Calculated properties

TiCu₂ [P6/mmm]; PET-OMAD-S (machine-learned potential); volume per atom: 12.7 Å³/atom
Sb₄Se₄TeS [P2/m], -1.5% biaxial strain in the (001) plane; r²SCAN; calculated Eg^dir: 0.283 eV